First-principles data

slab model of the orthorhombic Pca21 HfO2 (101) surface (free-standing, 8 cation layers), polar axis c, at -1.5% biaxial strain, with 1 × (OH⁻ added on the positive face and H⁺ added on the negative face) per 35 Å² cell by PBEsol on r2SCAN+rVV10 geometries (remark: not checked against measurements) -> γ_surf (mean of both faces, relative to the equally strained crystal and free H2O at 0 K) 1.19 J/m2, energy relative to the bulk monoclinic (P21/c) phase without strain and free H2O at 0 K 408.5 meV per cation, total energy of the uncleaved crystal at matching strain relative to that of undeformed monoclinic bulk (space group P21/c) 79.7 meV per cation
M-phase (P21/c) Hf0.5Zr0.5O2 (001) film with 6 layers of metal ions and vacuum on both sides, Hf and Zr in alternate planes, with 1 NH3 taken up on each face per 27 Å² cell by LDA on r2SCAN+rVV10 geometries (remark: not checked against measurements) -> γ_surf (mean of both faces, relative to the crystal and free NH3 at 0 K) 0.69 J/m2, E_rel w.r.t. monoclinic P21/c bulk and NH3(g) at 0 K 189.8 meV per cation, bulk energy of the parent phase with respect to monoclinic P21/c bulk 0.3 meV per cation, adsorption energy per NH3 relative to the bare film (negative if favorable) -2.027 eV
M-phase (P21/c) ZrO2 (001) film with 4 layers of metal ions and vacuum on both sides, bare by PBEsol on r2SCAN+rVV10 geometries (remark: not checked against measurements) -> γ_surf (mean of both faces) 1.52 J/m2, energy with respect to the bulk monoclinic (P21/c) phase 637.4 meV per cation, magnitude of the vacuum-level step across the film 0.00 eV